Formula; Space group; Functional; Remark; ΔEf [eV atom⁻¹]
Nb2TaZrN4; P4mm; PET-OMat-S (machine-learned potential); -; -1.17
Pd3WMo2Hf6; Cmmm; r2SCAN; -; -0.42
SnGe3O8; Immm; PBEsol; -; -1.71
InPO4; I-4; optB86b-vdW; doubtful: it includes the strain energy of another functional's geometry; -2.04
PdSr2Se; R-3m; MACE-MPA-0 (machine-learned potential); -; -1.19
Al2GaScN4; P2/m; PET-OMAD-S (machine-learned potential); -; -1.21
Zr3P2O3; Cmcm; r2SCAN+D3(BJ)-ATM; -; -2.31
Bi3SbS4Br4; P1; rVV10; -; -0.72
W2SeSTe2; P1; rVV10; -; -0.30
SnCsTeS2; P1; PBEsol; -; -0.62
Pd8CuAu; Cmmm; HSE06; -; -0.07
CdPtTaLi; F-43m; LDA; -; -0.34